First-principles data

Crystal, Symmetry, Theory, Distance to the next valence band [eV]
C7H9ClO3, P2_1, r2SCAN+rVV10, 0.00
C11H13NO2, C2, r2SCAN+rVV10, 0.14
CdLaCsBr6, P-31c, r2SCAN+rVV10, 0.00
C16H11N3, P-1, r2SCAN+rVV10, 0.21
C4H4AgN3O2, Pca2_1, r2SCAN+rVV10, 0.00
Tc4Si7, P-4c2, r²SCAN, 0.00
TlTiO5P, Pna2_1, r²SCAN, 0.00
Sr3AsCl3, Pm-3m, r2SCAN+rVV10, 0.00
Mg2Mo3O8, P63mc, r2SCAN+U, 0.00
HgZnSe2, Pnma, r2SCAN+rVV10, 0.12
AuCs4SF, I4mm, r2SCAN+rVV10, 0.00
InLaNa2Cl6, R3, r2SCAN+rVV10, 1.59
K6AuBr5, C2/m, r2SCAN+rVV10, 0.68
KTlZnBr4, P21/m, r2SCAN+rVV10, 0.00
Hf3In2Cu2Se8, C2/m, r²SCAN, 0.00
In4Bi2S9, P-3c1, r²SCAN, 0.00